crystal; case; functional; remark; result
F/AlN(0001) at θ = 0.75 F per surface Al; "surface Al atom (bonded to 3 N; 2.0 Å below the adsorbate-free surface's top heavy atom) beside reacted ZnEt2 (split into C2H5Zn (on F) and C2H5 (on Al)), adsorbed at an areal density of 1.00/nm²"; r2SCAN on r2SCAN+rVV10 geometries; "the slab has an unscreened polarization field; other products may be lower; less sure, as electrons probably drifted into a level that the hole pulls down"; q_Bader(Al) with the core hole (hole charge included) 2.49 e
pristine Al(111); "surface Al atom (bonded to 9 Al, and to Si of the adsorbate; level with the adsorbate-free surface's top heavy atom) beside the adsorbed product of the step SiH2Cl* → SiH2* + Cl* (earlier: SiH2Cl2 dissociates at its bond to Cl), adsorbed at an areal density of 0.91/nm²"; r2SCAN on r2SCAN+rVV10 geometries; the product may have lower forms; "Bader effective charge of aluminum in the ground state 0.32 e; q_Bader(Al) with the core hole (hole charge included) -1.02 e"
bare α-Al2O3(0001); "surface Al atom (bonded to 3 O, and to Co of the adsorbate; 0.4 Å above the adsorbate-free surface's top heavy atom) beside the adsorbed product of the step CCTBA → CO* + C11H10Co2O5* (CCTBA dissociates at its Co-C bond), coverage 0.73 per nm²"; r2SCAN on r2SCAN+rVV10 geometries; the product may have lower forms; "Bader effective charge of aluminum in the ground state 2.43 e; q_Bader(Al) with the core hole (hole charge included) 2.53 e"